Within r²SCAN, H7 Sc4 (P4̄3m) is found to have a magnetic moment per atom of 0.00 μ_B/atom.
RbAuCl3 (C2/m) was studied in r2SCAN+rVV10, where its magnetic moment per atom equals 0.00 μ_B/atom.